DFT results

When a neutral oxygen-site vacancy (4-fold site) in trigonal AlBaP<sub>2</sub>O<sub>8</sub> (P-3m1) (36-atom host supercell) is calculated with r2SCAN, the N(E) within ~0.4 eV of E<sub>F</sub> is 0.397 states/eV per atom. When the (100) face of tetragonal FeLaGe<sub>3</sub> (I4mm) (8.6 Å thick film) is calculated with PBEsol, the average nearest-neighbor distance is 2.482 angstrom, the distance between the top and bottom atomic planes of the slab is 6.620 angstrom and the separation of the closest pair of atoms is 2.269 angstrom. When La2ZnAs4 (P-4m2) is calculated with r2SCAN, the V/N is 23.9 Å³ per atom. When hexagonal Co<sub>3</sub>Ti (P6<sub>3</sub>/mmc) is calculated with PBEsol+SOC, the N(E) within ~0.4 eV of E<sub>F</sub> is 1.241 states/eV per atom, the highest spin moment of any atom is 1.060 μB and the magnitude of the largest atomic orbital magnetic moment is 0.060 μB. We ran r2SCAN on Ti2MoSeTe5 (Cm) and found that its N(E) within ~0.4 eV of E<sub>F</sub> is 0.711 states/eV per atom. We ran Hartree-Fock on Mg11SbZn6S18 (P1) and found that its highest spin moment of any atom is 0.639 μB. We ran LAK on aluminum on the germanium site in a sheet of GeO (Al doping level: 25%) (remark: doubtful) and found that its ionization energy is 4.27 eV. When Mn substituting for Mg in MgCu5 (P6/mmm) (1 in 6) is calculated with HSE06, the substitution energy E<sub>sub</sub> is 0.50 eV. When a neutral Sn vacancy (next to 3 Ge and 1 Sn) in Sn2Ge2Si3 (Cm) (42-atom cell, from the pure elements) is calculated with r2SCAN+rVV10 (remark: doubtful: it includes the strain energy of another functional's geometry), the defect formation energy is 2.14 eV. When monoclinic Sn<sub>2</sub>SiGeN<sub>4</sub> (Cm) is calculated with PBEsol, the total (electronic + ionic) dielectric constant is 28.3. When a neutral nickel-site vacancy (5-fold site) in tetragonal Zn<sub>5</sub>Ni<sub>3</sub>La<sub>2</sub> (P-4m2) (30-atom supercell, referenced to the pure elements) is calculated with HSE06 (remark: doubtful: it includes the strain energy of another functional's geometry), the defect formation energy is 0.67 eV. When molybdenum on the vanadium site (site 3 of 3) in trigonal Al<sub>2</sub>WV<sub>3</sub>C<sub>2</sub> (P3m1) (substituted fraction x = 1/12) is calculated with HSE06, the N(E) within ~0.4 eV of E<sub>F</sub> is 0.421 states/eV per atom.